Simulation summary

Compound; System; Theory; Remark; r(Ir-H) [Å]; d_min(Ir–Ir) [Å]; Largest bond length d(Ir–Ir) [Å]; Distance from surface Ir to the bonded Al atom of the adsorbate [Å]
Ir(111) with a quarter monolayer of O adsorbed at fcc hollows in a (2×2) pattern; "surface Ir atom (bonded to H and 9 Ir, and to Al of the adsorbate; 1.2 Å below the adsorbate-free surface's top heavy atom; one of 2 alike) beside reacted AlH3(NMe3) (split into C3H11AlN (on Ir and O) and H (on Ir)), surface coverage 0.98 nm⁻²"; r2SCAN+rVV10; other products may be lower; 1.62; 2.65; 2.83; 2.47